Q: What does DFT (LDA) give for the 8-formula-unit SrZrO3 perovskite supercell with 4 Ba substituted for Sr (single SQS, fully relaxed, space group Pmm2, pseudocubic a ≤ b ≤ c) (remark: not checked against measurements; its symmetry isn't settled)?
A: The lattice constant a is 4.090 Å, the lattice constant b is 4.096 Å, the lattice constant c is 4.124 Å, the volume per formula unit is 69.08 Å³ and the mean bond angle at the anions that join octahedra is 161.3 degrees.

Q: What does HSE06-D3//r2SCAN+rVV10 give for BH3 on am-Al2O3 with a surface OH concentration of 7.2×10¹⁴ cm⁻² (intact molecule, surface coverage 0.90 nm^-2) (remark: not checked against measurements; one small patch, and a learned potential made the glass; counts from the monomer, though the vapour can be largely dimers; the surface is metastable, as it has a lower form; a bond of the surface opens)?
A: The adsorption energy (negative if bound) is -1.75 eV.

Task: estimate the r2SCAN ΔSCF on r2SCAN+rVV10 geometries result for a C atom (in C3H9Si; bonded to 3 H and Si; one of 3 alike) of reacted SiMe3Cl (split into C3H9Si (on O) and Cl (on Zn)) on pristine surface of amorphous InGaZnO4 (coverage = 0.86/nm2) (remark: not checked against measurements; one small patch, and a learned potential made the glass; other products may be lower).
Answer: core-level C 1s binding-energy shift (relative to C bonded to 3 H and Si in gaseous SiMe3Cl) 0.08 eV, initial-state part of the C 1s shift (relative to C bonded to 3 H and Si in gaseous SiMe3Cl) 0.89 eV and final-state (screening) part of the C 1s shift (relative to C bonded to 3 H and Si in gaseous SiMe3Cl) -0.81 eV

Q: What does ωB97M-V//ωB97X-D3(BJ) give for GaF → Ga + F (gas phase) (remark: not checked against measurements)?
A: The bond dissociation energy at 0 K is 5.96 eV.